First-principles data

## aluminium nitride, complex formed by C substituting for N and S substituting for N (C_N–S_N), charge +1, spin 1/2, about Cs symmetry, nucleus: Al with 4 N at 1.88 to 1.90 Å, 4.76 Å from the atom with the most spin, mean of 2 alike
r²SCAN on HSE06 geometries results
²⁷Al nuclear quadrupole coupling constant (NQCC): 2.46 MHz
site spin magnetisation (Voronoi-cell integration): 0.004 electrons